1. ZrTa5CN5 (space group P3m1): PET-MAD-S 1.6 (machine-learned potential) c$_{44}$ 170.8 GPa, ν$_{VRH}$ 0.219, longitudinal acoustic velocity (polycrystalline average) 6.026 km s⁻¹, speed of sound (shear waves, polycrystal) 3.616 km s⁻¹, Debye temperature (elastic) 536.6 K
2. hexagonal LaKO$_{2}$ (space group P6$_{3}$/mmc, hexagonal): SevenNet-0 (machine-learned potential) ΔH$_{f}$ -2.50 eV/atom
3. tetragonal In (space group I4/mmm, tetragonal), +3.6% (001) biaxial strain: PBE+D3(BJ) calculated band-gap energy 0.00 eV [measured: unstrained In (I4/mmm): band gap = 0 eV (a metal, no gap)]
4. trigonal ZrTe$_{2}$ (space group P-3m1, trigonal), +1% (0001) biaxial strain: LDA volume per atom 28.9 A^3/atom
5. trigonal RhAl (space group P3m1, trigonal), fixed RhCo cell: PBEsol mean NN distance 2.441 Å, average nearest-neighbor distance at the 12-coordinate Al site 2.575 Å
6. tetragonal Cd$_{2}$In (space group I4/mmm, tetragonal): PBE D(E) averaged from about 0.2 eV below to about 0.2 eV above E$_{F}$ 0.356 states/eV per atom, ⟨v$_{F}$⟩ 12.07 10⁵ m/s
7. La2Ag3Pd3Al4 (space group Amm2): MACE-MPA-0 (machine-learned potential) (remark: without LO-TO splitting) highest-frequency Γ mode without LO–TO splitting 323 cm⁻¹
8. cubic Ge$_{5}$C$_{3}$ (space group P-43m, cubic), uniaxial strain ε = +2% along [001]: PBEsol E$_{strained}$ − E$_{unstrained}$ 3.334 meV atom⁻¹, uniaxial stress (tension positive) 3.899 GPa
9. hexagonal Cs$_{4}$SnPI$_{3}$ (space group P-6m2, hexagonal): PBE volume per atom 58.5 A^3/atom
10. GaTe, two-dimensional (2D) nanosheet, uniaxially strained by -0.75% along a shortest lattice vector: PBE+D3 calculated band-gap energy 1.58 eV
11. trigonal Co$_{10}$NiCu (space group P3m1, trigonal): PBE (remark: doubtful) D(E) averaged from about 0.4 eV below to about 0.4 eV above E$_{F}$ 0.943 states/eV per atom, spin polarization ratio near the Fermi energy -61.34 %
12. trigonal SiC (space group P3m1, trigonal): HSE06@PBE calculated band-gap energy 2.69 eV [measured: SiC (6H, P63mc): band gap = 3.05 eV (approximate)]
13. tetragonal InGaN$_{2}$ (space group P-4m2, tetragonal), uniaxial strain ε = +2% along [100]: PET-OMat-S (machine-learned potential) volume per atom 13.9 A^3/atom
14. tetragonal Na$_{4}$BaN$_{2}$ (space group I4$_{1}$/amd, tetragonal): PET-OMat-S+D3(BJ) (machine-learned potential) volume per atom 21.4 A^3/atom
15. monoclinic MnP$_{2}$O$_{7}$ (space group P2$_{1}$, monoclinic): PBE+U total magnetic moment per atom 0.30 μB per atom
16. monoclinic Ti$_{3}$GeO$_{8}$ (space group Pm, monoclinic), uniaxial strain ε = +2% along [010]: PBEsol lattice parameter a 5.941 Å, lattice parameter b 3.801 Å, cell length c 8.713 Å, theoretical density 2.905 g/cc, mean NN distance 1.824 Å, d$_{min}$(Ge–first shell) 1.753 Å
17. orthorhombic GeSi$_{7}$ (space group Amm2, orthorhombic), external pressure of 3 GPa: PBEsol lattice parameter a 3.824 Å, lattice parameter b 7.645 Å, cell length c 10.80 Å, theoretical density 2.832 g/cc, mean NN distance 2.333 Å, d$_{min}$(Si–first shell) 2.324 Å
18. AlSe, sheet: r2SCAN+SOC electron affinity 3.75 eV
19. ilmenite-type MnSnO$_{3}$, external pressure of 9 GPa: PBE0 total magnetic moment per atom 0.00 μB per atom
20. La5Pb3Cl (space group P63/mcm): PBEsol (remark: without LO-TO splitting) highest-frequency Γ mode without LO–TO splitting 211 cm⁻¹
21. monoclinic MgZn$_{3}$O$_{4}$ (space group Cm, monoclinic), under +5.4% shear between [010] and [100]: r²SCAN mean NN distance 1.967 Å, d$_{min}$(Zn–first shell) 1.970 Å, longest Zn bond length in the first coordination shell 1.995 Å
22. rhombohedral MgSiO$_{3}$ (space group R32, rhombohedral): rigid-ion Morse (force field) bulk elastic modulus 215 GPa [measured: MgSiO3 (perovskite, Pnma): bulk modulus = 266 GPa (300 K)]
23. rhombohedral Mg$_{2}$CoZn$_{2}$O$_{5}$ (space group R-3m, rhombohedral): PBE+U maximum atom-resolved spin moment 2.710 μ_B
24. CrSBr, sheet: WC total magnetic moment per atom 1.00 μB per atom